r2SCAN meta-GGA predicts that GdYC$_4$ in Cmmm has a magnetization M of 0.00 μB/atom.
HSE06 hybrid DFT predicts that (OF$_2$)(SF$_6$) in Cc has a computed bandgap of 6.37 eV.